Simulation summary

Task: estimate the AMSET in r²SCAN result for MgZn$_{2}$O$_{3}$ (space group P-3m1) (temperature: 300, carriers: electrons, doping: 19).
Answer: mobility of electrons at 300 K by AMSET 210 cm²/(V s), Seebeck coefficient with 10¹⁹ electrons per cm³ at 300 K by AMSET -107 μV/K and peak power factor with electrons at 300 K by AMSET 3.4 μW/(cm K²)

Q: What does AMSET in r²SCAN give for magnesium imide (MgNH) (space group P4/nmm) (temperature: 300, carriers: electrons, doping: 19)?
A: The mobility of electrons at 300 K by AMSET is 375 cm²/(V s), the Seebeck coefficient with 10¹⁹ electrons per cm³ at 300 K by AMSET is -150 μV/K and the peak power factor with electrons at 300 K by AMSET is 4.0 μW/(cm K²).